Calculated properties

crystal  case  theory  remark  initial-state Ga 1s binding-energy shift (relative to its element's mean in the defect-free film) [eV]  initial-state Ga 1s binding-energy shift (relative to the same atom without the defect) [eV]
a-In-Ga-O (cation ratio In:Ga = 1:5)  Ga atom (bonded to 4 O; 3.12 Å from the defect) at an O vacancy with two H 4.2 and 7.2 Å away (charge +2; as one H on metal and a hydroxyl; the missing O was bonded to 3 Ga; the metals nearest to the vacant site are Ga at 1.9 Å, Ga at 2.2 Å, Ga at 2.3 Å, Ga at 3.0 Å and Ga at 3.0 Å)  DFT (r2SCAN)  not checked against measurements; a learned potential made the glass; without the cell's charged background, about 0.2 eV higher per unit of positive charge; with the core hole its sign may differ  -0.16  -0.05
amorphous In-Ga-Zn-O (In:Ga:Zn = 1:4:1)  Ga atom (neighbours O at 1.81, 1.85 and 1.87 Å; H at 1.63 Å; nearest metal Ga at 3.00 Å; 1.63 Å from the defect) at an O vacancy holding two H (charge +2; as one H on metal and a hydroxyl; the missing O was bonded to 3 Ga and 1 Zn; nearest metals Ga at 1.8 Å, Ga at 2.0 Å, Ga at 2.4 Å, Zn at 2.7 Å and Ga at 3.5 Å)  DFT (r2SCAN)  not checked against measurements; a learned potential made the glass; without the cell's charged background, about 0.2 eV higher per unit of positive charge; with the core hole its sign may differ  0.23  0.31
a-In-Ga-O (cation ratio In:Ga = 2:1)  Ga atom (neighbours O at 1.87, 1.89, 1.90 and 1.93 Å; H at 1.86 Å; nearest metal In at 3.12 Å; 1.86 Å from the defect) at an O vacancy holding one H (charge -1; as H on metal; the missing O was bonded to 2 In and 1 Ga; nearest metals Ga at 1.9 Å, In at 2.1 Å, In at 2.3 Å, In at 3.2 Å and Ga at 3.3 Å)  DFT (r2SCAN)  not checked against measurements; a learned potential made the glass; metals trap two of the electrons, and in HSE06 such forms are almost never as stable as charge +1; without the cell's charged background, about 0.2 eV higher per unit of positive charge; with the core hole its sign may differ  0.12  0.01
amorphous Ga-Zn oxide (Ga:Zn = 1:1)  Ga atom (bonded to 4 O; 3.75 Å from the defect) at interstitial H (charge -1; as H on metal; nearest metals Zn at 1.6 Å, Zn at 2.2 Å, Zn at 2.4 Å, Zn at 2.8 Å and Ga at 2.8 Å)  DFT (r2SCAN)  not checked against measurements; a learned potential made the glass; usually not the lowest form at this charge; includes a lasting rearrangement of the glass; without the cell's charged background, about 0.2 eV higher per unit of positive charge; with the core hole its sign may differ  0.56  0.23
amorphous Ga2O3  Ga atom (bonded to 4 O; 3.94 Å from the defect) at an O vacancy (charge +2; the missing O was bonded to 3 Ga; nearest metals Ga at 1.6 Å, Ga at 2.0 Å, Ga at 2.1 Å, Ga at 3.6 Å and Ga at 3.6 Å)  DFT (r2SCAN)  not checked against measurements; a learned potential made the glass; includes a lasting rearrangement of the glass; without the cell's charged background, about 0.2 eV higher per unit of positive charge; with the core hole its sign may differ  0.13  -0.17
a-InGaZnO4 obtained at a quenching rate of 3 K ps⁻¹  Ga atom (bonded to 4 O; 3.30 Å from the defect) at an O vacancy (charge 0; the missing O was bonded to 1 In, 1 Ga and 1 Zn; nearest metals Zn at 1.5 Å, In at 1.6 Å, Ga at 2.6 Å, Ga at 3.3 Å and In at 3.7 Å)  DFT (r2SCAN)  not checked against measurements; a learned potential made the glass; with the core hole its sign may differ  0.01  -0.14
a-In-Ga-O (cation ratio In:Ga = 1:2)  Ga atom (bonded to 4 O; 2.50 Å from the defect) at interstitial H (charge -1; as a hydroxyl; nearest metals Ga at 2.5 Å, Ga at 2.6 Å, In at 2.7 Å, In at 3.2 Å and Ga at 3.2 Å)  DFT (r2SCAN)  not checked against measurements; a learned potential made the glass; metals trap two of the electrons, and in HSE06 such forms are almost never as stable as charge +1; without the cell's charged background, about 0.2 eV higher per unit of positive charge; with the core hole its sign may differ  -0.02  0.10
amorphous In-Ga-Zn-O (In:Ga:Zn = 1:2:1)  Ga atom (with a share of the trapped electrons; neighbours O at 1.88, 1.89 and 1.92 Å; nearest metal Zn at 2.35 Å; 3.81 Å from the defect) at interstitial H (charge -1; as a hydroxyl; nearest metals Ga at 2.2 Å, Zn at 2.4 Å, Zn at 2.5 Å, Ga at 2.5 Å and Zn at 2.6 Å)  DFT (r2SCAN)  not checked against measurements; a learned potential made the glass; metals trap two of the electrons, and in HSE06 such forms are almost never as stable as charge +1; includes a lasting rearrangement of the glass; without the cell's charged background, about 0.2 eV higher per unit of positive charge; with the core hole its sign may differ  -0.65  -0.83